According to CCSD(T)//ωB97X-D3(BJ), gaseous SiMe2(nPr) (name: dimethyl(propyl)silicon) has an adiabatic electron affinity of 1.01 eV.
According to r2SCAN-D4//ωB97X-D3(BJ), gaseous GeEt3Cl (name: chlorotriethylgermane) (remark: not checked against measurements; the ion is at best metastable; a dipole-bound anion wouldn't show in this basis) has an adiabatic electron affinity of -0.20 eV.
According to PBE0-D3(BJ)//ωB97X-D3(BJ), gaseous WHF (name: fluorohydridotungsten) (remark: not checked against measurements; a ground state's spin is unsure) has an adiabatic electron affinity of 1.00 eV and an anion VDE of 1.15 eV.
At the ωB97M-V//ωB97X-D3(BJ) level, gaseous BBr2(thf) (name: dibromo(tetrahydrofuran)boron) (remark: not checked against measurements) shows an EA_ad (anion is a loosely bound fragment complex) of 1.10 eV.
At the B2GP-PLYP-D3(BJ)//ωB97X-D3(BJ) level, gaseous GeMe3Cl (name: chlorotrimethylgermane) (remark: not checked against measurements; the ion is at best metastable; a dipole-bound anion wouldn't show in this basis) shows an EA_ad (anion is a loosely bound fragment complex) of -0.48 eV.
According to ωB97M-V//ωB97X-D3(BJ), gaseous Me2SO2 (name: dimethyl sulfone) (remark: not checked against measurements; the ion is at best metastable; a dipole-bound anion wouldn't show in this basis) has an EA_ad (anion is a loosely bound fragment complex) of -0.41 eV.
At the ωB97M-V//ωB97X-D3(BJ) level, gaseous Si(iPr)Cl (name: chloro(isopropyl)silicon) (remark: not checked against measurements) shows an adiabatic electron affinity of 0.84 eV.
At the ωB97M-V//ωB97X-D3(BJ) level, gaseous Al(iBu)3 (name: triisobutylaluminium (TIBA)) (remark: not checked against measurements; the ion is at best metastable) shows an adiabatic electron affinity of -0.04 eV and an anion VDE of 0.74 eV.
At the PBE0-D3(BJ)//ωB97X-D3(BJ) level, gaseous AlF3(PMe3) (name: trifluoro(trimethylphosphine)aluminium) (remark: not checked against measurements; the ion is at best metastable; a dipole-bound anion wouldn't show in this basis) shows an EA_ad (anion is a loosely bound fragment complex) of -0.28 eV.
According to PBE0-D3(BJ)//ωB97X-D3(BJ), gaseous AuI2 (name: gold diiodide) (remark: not checked against measurements; includes a large, rough spin-orbit shift) has an adiabatic electron affinity of 3.88 eV.
According to PBE0-D3(BJ)//ωB97X-D3(BJ), gaseous SiF2(NH3) (name: amminedifluorosilicon) (remark: not checked against measurements; the ion is at best metastable; a dipole-bound anion wouldn't show in this basis) has an EA_ad (anion is a loosely bound fragment complex) of -0.01 eV.
According to ωB97M-V//ωB97X-D3(BJ), gaseous AlF(NH2)2 (name: diamidofluoroaluminium) (remark: not checked against measurements; the ion is at best metastable) has an adiabatic electron affinity of -0.28 eV and an anion VDE of 0.60 eV.
According to r2SCAN-D4//ωB97X-D3(BJ), gaseous MgH2 (name: magnesium dihydride) (remark: not checked against measurements; the ion is at best metastable) has an adiabatic electron affinity of 0.27 eV and an anion VDE of 0.74 eV.
At the ωB97M-V//ωB97X-D3(BJ) level, gaseous HfCl2(SMe) (name: dichloro(methanethiolato)hafnium) (remark: not checked against measurements; a ground state's spin is unsure) shows an adiabatic electron affinity of 1.13 eV.
At the PBE0-D3(BJ)//ωB97X-D3(BJ) level, gaseous SeF6 (name: selenium hexafluoride) (remark: this method's mean absolute error is over its lab check's limit) shows an adiabatic electron affinity of 3.42 eV.
At the PBE0-D3(BJ)//ωB97X-D3(BJ) level, gaseous HfCpBr2 (name: dibromo(cyclopentadienyl)hafnium) (remark: not checked against measurements; a ground state's spin is unsure) shows an adiabatic electron affinity of 0.77 eV and an anion VDE of 0.92 eV.
According to ωB97M-V//ωB97X-D3(BJ), gaseous Hf(OMe)4(PH3) (name: tetramethoxo(phosphine)hafnium) (remark: not checked against measurements; the ion is at best metastable) has an adiabatic electron affinity of -0.53 eV and an anion VDE of 0.74 eV.
At the PBE0-D3(BJ)//ωB97X-D3(BJ) level, gaseous BCl2(OSiMe3) (name: dichloro(trimethylsiloxy)borane) (remark: not checked against measurements; the ion is at best metastable; a dipole-bound anion wouldn't show in this basis) shows an adiabatic electron affinity of -0.14 eV.
According to PBE0-D3(BJ)//ωB97X-D3(BJ), gaseous Y(OH)3 (name: trihydroxoyttrium) (remark: not checked against measurements; a structure keeps a stray imaginary mode) has an adiabatic electron affinity of 0.39 eV and an anion VDE of 0.56 eV.
At the ωB97M-V//ωB97X-D3(BJ) level, gaseous Ir(EtCp)(cod) (name: (1,5-cyclooctadiene)(ethylcyclopentadienyl)iridium) (remark: not checked against measurements; the ion is at best metastable) shows an adiabatic electron affinity of -0.79 eV and an anion VDE of 0.38 eV.
According to B2GP-PLYP-D3(BJ)//ωB97X-D3(BJ), gaseous ZnEtPh (name: ethyl(phenyl)zinc) (remark: not checked against measurements; the ion is at best metastable) has an adiabatic electron affinity of -0.27 eV and an anion VDE of 0.52 eV.
At the PBE0-D3(BJ)//ωB97X-D3(BJ) level, gaseous SiCl4 (name: silicon tetrachloride) (remark: this method's mean absolute error is over its lab check's limit) shows an adiabatic electron affinity of 0.79 eV.
At the CCSD(T)//ωB97X-D3(BJ) level, gaseous Ti(NMe2)(OH)2 (name: (dimethylamido)dihydroxotitanium) (remark: not checked against measurements; a ground state's spin is unsure) shows an adiabatic electron affinity of 0.20 eV and an anion VDE of 0.74 eV.
According to ωB97M-V//ωB97X-D3(BJ), gaseous NbCl4(CO) (name: carbonyltetrachloroniobium) (remark: not checked against measurements) has an adiabatic electron affinity of 3.05 eV.